First-principles data

crystal, system, method, remark, result
amorphous SiO2 with 4.1 OH/nm², "reaction O-H* + hexyne → O-(hexyne·H)* (hexyne = 3-hexyne), supercell area of 1.45 nm²", HSE06-D3(BJ)//r2SCAN+rVV10, r2SCAN+rVV10 missed its lab check on barriers; one patch of a glass that a learned potential made; the slab has a lower form, activation barrier (from the adsorbed state) 1.81 eV; transition-state energy (relative to the separated reactants) 0.88 eV
otherwise clean silicon (001)-(2×1) surface, "reaction H* + H* → H2(g) (recombinative desorption) at neighbouring atoms of two dimers in one row (Si-H and Si-H), surface supercell of 2.36 nm²", r2SCAN+rVV10, this method missed its lab check on barriers; a bare dimer is flat rather than buckled in some state; the reference surface relaxed to a lower form, activation barrier 2.26 eV; reverse barrier (from the adsorbed products) 0.13 eV